Simulation summary

1. Be$_{15}$CdSn$_{16}$P$_{32}$ [P$\bar{4}$]: r2SCAN computed energy band gap 1.2 eV
2. Ti7Sn3O20 [Cmmm]: evGW0 computed energy band gap 3.8 eV
3. tetragonal tungsten bronze Ba$_3$Nb$_5$O$_{15}$: r2SCAN+rVV10 computed energy band gap 0.0 eV
4. RbCdGeAs$_2$ [P$\bar{1}$]: HSE06 computed energy band gap 1.4 eV
5. NiGaSi [F$\bar{4}$3m]: r2SCAN computed energy band gap 0.0 eV
6. MgCd$_2$Se$_3$ [Imm2]: r2SCAN+rVV10 computed energy band gap 1.7 eV
7. W2O3(PO4)2 [P21/m]: HSE06 computed energy band gap 3.8 eV
8. ScNb$_2$Al$_4$ [I4/mmm]: r2SCAN computed energy band gap 0.0 eV